Simulation summary

a-HfO2 with an OH site density of 6.7 sites/nm², reaction O-H* + MoCl5 → O-MoCl4* + HCl at a full inhibitor layer of acetylacetone (enol) (bound by Hacac + OH* → C5H7O2* + H2O; 3.3 per nm²), surface cell area 1.19 nm², p = 10 Pa
functional: transition-state theory on r2SCAN+rVV10
remark: not checked against measurements; a product has no bond to the surface, and might desorb; a surface atom is drawn up, over an unknown barrier; an electron may have moved between the precursor and the surface; from a constrained structure, not a true saddle; one patch of a glass that a learned potential made; the adsorbed precursor is ionized, so this holds only at about one per cell; with estimated vibrations
base-10 logarithm of the per-site net rate in s⁻¹ at 250 °C, assuming no competing reactions: -2.5
base-10 logarithm of the per-site net rate in s⁻¹ at 400 °C, assuming no competing reactions: -2.4
base-10 logarithm of the per-site net rate in s⁻¹ at 550 °C, assuming no competing reactions: -2.3

a-SiO2 with an OH site density of 4.1 sites/nm², reaction O-H* + Ta(NtBu)(NMe2)3 → O-Ta(NHtBu)(NMe2)3* (Ta(NtBu)(NMe2)3 = (tert-butylimido)tris(dimethylamido)tantalum) at a full inhibitor layer of (dimethylamino)trimethylsilane (bound by SiMe3(NMe2) + H* → SiC3H9* + C2H7N; 2.8 per nm²), less one molecule per cell,, surface cell area 1.45 nm², p = 10 Pa
functional: transition-state theory on ωB97M-V//r2SCAN+rVV10
remark: not checked against measurements; one patch of a glass that a learned potential made; the product can fall back, so it assumes a further step that takes 1 s; the slab has a lower form; with estimated vibrations
base-10 logarithm of the per-site net rate in s⁻¹ at 150 °C, assuming no competing reactions: -1.3
base-10 logarithm of the per-site net rate in s⁻¹ at 250 °C, assuming no competing reactions: -4.4
base-10 logarithm of the per-site net rate in s⁻¹ at 350 °C, assuming no competing reactions: -6.4

bare tungsten(110), reaction MoCl5 → MoCl4* + Cl* at a full inhibitor layer of imidazole (bound by imidazole → C3H3N2* + ½ H2; 6.1 per nm²), less one molecule per cell,, surface cell area 1.48 nm², p = 10 Pa
functional: transition-state theory on r2SCAN+rVV10
remark: not checked against measurements; each molecule is taken to wait as the bound ion; the adsorbed precursor is ionized, so this holds only at about one per cell; the inhibitors move aside, over an unknown barrier; the product can fall back, so it assumes a further step that takes 1 s; with estimated vibrations
base-10 logarithm of the per-site net rate in s⁻¹ at 250 °C, assuming no competing reactions: -5.7
base-10 logarithm of the per-site net rate in s⁻¹ at 400 °C, assuming no competing reactions: -4.6
base-10 logarithm of the per-site net rate in s⁻¹ at 550 °C, assuming no competing reactions: -3.9

clean TiN(100), reaction [C4H10N]* + MoCl5 → Cl* + [C4H10N]MoCl4* at a full inhibitor layer of butylamine (bound by BuNH2 → C4H10N* + ½ H2; 5.6 per nm²), less one molecule per cell,, surface cell area 1.78 nm², p = 10 Pa
functional: transition-state theory on r2SCAN+rVV10
remark: not checked against measurements; from a constrained structure, not a true saddle; in the adsorbed product the ligand only bridges to the surface; no saddle was found; the product can fall back, so it assumes a further step that takes 1 s; the separated products may be too high; with estimated vibrations
base-10 logarithm of the per-site net rate in s⁻¹ at 250 °C, assuming no competing reactions: -4.4
base-10 logarithm of the per-site net rate in s⁻¹ at 400 °C, assuming no competing reactions: -3.4
base-10 logarithm of the per-site net rate in s⁻¹ at 550 °C, assuming no competing reactions: -2.8

a-Al2O3 with an OH site density of 7.2 sites/nm², reaction O-H* + MoO2(acac)2 → O-MoO2(acac)* + Hacac (MoO2(acac)2 = bis(acetylacetonato)dioxomolybdenum) at a full inhibitor layer of acetylacetone (enol) (bound by Hacac + OH* → C5H7O2* + H2O; 3.6 per nm²), surface cell area 1.11 nm², p = 10 Pa
functional: transition-state theory on r2SCAN+rVV10
remark: not checked against measurements; crowded by its periodic images; one patch of a glass that a learned potential made; the slab has a lower form; with estimated vibrations
base-10 logarithm of the per-site net rate in s⁻¹ at 150 °C, assuming no competing reactions: -24.8
base-10 logarithm of the per-site net rate in s⁻¹ at 250 °C, assuming no competing reactions: -20.9
base-10 logarithm of the per-site net rate in s⁻¹ at 350 °C, assuming no competing reactions: -18.3

bare Cu(111), reaction CoCp(CO)2 → Co(C5H5)(CO)* + CO* (CoCp(CO)2 = dicarbonyl(cyclopentadienyl)cobalt) at a full inhibitor layer of aniline (bound by aniline → C6H6N* + ½ H2; 5.4 per nm²), less one molecule per cell,, 1.48 nm² cell, gas at 10 Pa
functional: transition-state theory on rev-vdW-DF2//r2SCAN+rVV10
remark: not checked against measurements; from a constrained structure, not a true saddle; the product can fall back, so it assumes a further step that takes 1 s; the top may be a constrained point on the way into the layer; with estimated vibrations
base-10 logarithm of the per-site net rate in s⁻¹ at 150 °C, assuming no competing reactions: -34.4
base-10 logarithm of the per-site net rate in s⁻¹ at 250 °C, assuming no competing reactions: -30.4
base-10 logarithm of the per-site net rate in s⁻¹ at 350 °C, assuming no competing reactions: -27.6

bare ruthenium(0001), reaction [C5H6O2]H* + Hf(OtBu)4 → [C5H6O2]Hf(OtBu)3* + tBuOH (Hf(OtBu)4 = tetrakis(tert-butoxo)hafnium) at a full inhibitor layer of acetylacetone (enol) (bound by Hacac → C5H7O2* + ½ H2; 2.5 per nm²), surface cell area 1.57 nm², p = 10 Pa
functional: transition-state theory on rev-vdW-DF2//r2SCAN+rVV10
remark: not checked against measurements; with estimated vibrations
base-10 logarithm of the per-site net rate in s⁻¹ at 150 °C, assuming no competing reactions: -5.4
base-10 logarithm of the per-site net rate in s⁻¹ at 250 °C, assuming no competing reactions: -5.2
base-10 logarithm of the per-site net rate in s⁻¹ at 350 °C, assuming no competing reactions: -5.2